Simulation summary

With HSE06, we obtain for RhCs<sub>2</sub>F<sub>4</sub>Cl<sub>2</sub> (space group No. 139) a computed band gap of 2.2 eV.